Simulation summary

DFT (r2SCAN) gives a single oxygen impurity atom in CeThN2 in R-3m an E_sol(O_N) of -6.41 eV, a N-site substitutional solution enthalpy of O at solute saturation of -0.03 eV and a change in supercell volume on replacing one nitrogen atom with oxygen of -1.2 Å³.
DFT (r2SCAN) gives a single oxygen impurity atom in Sc5Ti4N7 in R-3m an E_sol(O_N) of -7.35 eV, a N-site substitutional solution enthalpy of O at solute saturation of -0.34 eV and a change in supercell volume on replacing one nitrogen atom with oxygen of -1.5 Å³.
DFT (r2SCAN) predicts that a single oxygen impurity atom in W2RuN in P63/mmc has an E_sol(O_N) of -1.90 eV, a N-site substitutional solution enthalpy of O at solute saturation of 1.26 eV and a change in supercell volume on replacing one nitrogen atom with oxygen of 0.5 Å³.
DFT (r2SCAN) gives a single oxygen impurity atom in Hf2GaN in P63/mmc an E_sol(O_N) of -3.87 eV, a N-site substitutional solution enthalpy of O at solute saturation of 1.52 eV and a change in supercell volume on replacing one nitrogen atom with oxygen of -0.6 Å³.